compound  case  method  remark  result
bare Si₀.₅Ge₀.₅(100) in the p(2×2) buckled-dimer reconstruction  surface Ge atom (bonded to 3 Si, and to Al of the adsorbate; 0.3 Å below the adsorbate-free surface's top heavy atom) beside reacted AlMe3 (split into C2H6Al (on Ge and Si) and CH3 (on Si)), coverage 0.82 per nm²  PBEsol ΔSCF on r2SCAN+rVV10 geometries  its lab check passed, but had no case like this; one random arrangement of the alloy; a 3p hole stands in for the 3d one; other products may be lower  Ge 3d5/2 XPS peak position on a binding-energy scale zeroed at the adsorbate-free surface's vacuum level and calibrated with one measured line 33.89 eV; Ge 3d5/2 binding energy shift relative to the substrate peak -0.03 eV
Ge(100)-(2×1), with one OH and one H on each dimer, and every OH on the same side of the row  surface Ge atom (bonded to O and 3 Ge; 1.7 Å below the surface's top heavy atom; one of 4 alike)  PBEsol ΔSCF on r2SCAN+rVV10 geometries  a 3p hole stands in for the 3d one  E_B(Ge 3d5/2) (E_vac = 0, calibrated to one experimental line) 34.34 eV; Ge 3d5/2 binding energy shift relative to the substrate peak 0.47 eV